Calculated properties

a bilayer of GaSe-type In2SSe (Se-In-In-S from the bottom) on GaSe-type In2SSe (S-In-In-Se from the bottom) in AbbA BaaB stacking (sites lettered from the bottom, anions in capitals) was studied in optB86b-vdW (remark: not checked against measurements), where its rigid-layer shear (C) mode frequency equals 12.3 cm⁻¹ and its interlayer breathing frequency ω<sub>LB</sub> in the rigid-layer model equals 25.3 cm⁻¹.

a bilayer of PtSSe (S-Pt-Se from the bottom) on PtSSe (Se-Pt-S from the bottom) in AcB CbA stacking (sites lettered from the bottom, anions in capitals) was studied in rev-vdW-DF2 (remark: not checked against measurements), where its rigid-layer shear (C) mode frequency equals 11.9 cm⁻¹ and its interlayer breathing frequency ω<sub>LB</sub> in the rigid-layer model equals 29.1 cm⁻¹.

Within rev-vdW-DF2, a bilayer of ZrSSe (S-Zr-Se from the bottom) on ZrSSe (Se-Zr-S from the bottom) in AcB AcB stacking (stacking order: bottom → top, anions: uppercase) (remark: not checked against measurements) is found to have a rigid-layer shear (C) mode frequency of 18.0 cm⁻¹ and an interlayer breathing frequency ω<sub>LB</sub> in the rigid-layer model of 36.9 cm⁻¹.